HSE06 gives CaAgAs (Pnma) (temperature: 300) a lattice thermal conductivity along c at 300 K by the Boltzmann equation in HSE06 of 1.20 W/(m K). HSE06 gives SnGa$_2$Te (I-42d) (temperature: 300) a lattice thermal conductivity along c at 300 K by the Boltzmann equation in HSE06 of 7.67 W/(m K). HSE06 predicts that SrGeTeO$_6$ (P312) (temperature: 300) has a lattice thermal conductivity along c at 300 K by the Boltzmann equation in HSE06 of 5.53 W/(m K). HSE06 predicts that KVO2(SeO4)·H2O (P21/c) (temperature: 300) has a lattice thermal conductivity along c at 300 K by the Boltzmann equation in HSE06 of 1.43 W/(m K). HSE06+D3 predicts that BiLuTe$_3$ (R3m) (temperature: 300) has a lattice thermal conductivity along c at 300 K by the Boltzmann equation in HSE06 of 1.76 W/(m K). HSE06 gives ZnAg$_2$SiO$_4$ (Pc) (temperature: 300) a lattice thermal conductivity along c at 300 K by the Boltzmann equation in HSE06 of 1.09 W/(m K). HSE06 predicts that Ba4PdO6 (R-3c) (temperature: 300) has a lattice thermal conductivity along c at 300 K by the Boltzmann equation in HSE06 of 3.08 W/(m K). HSE06 predicts that In$_2$HgCu$_2$S$_5$ (C222$_1$) (temperature: 300) has a lattice thermal conductivity along c at 300 K by the Boltzmann equation in HSE06 of 2.54 W/(m K).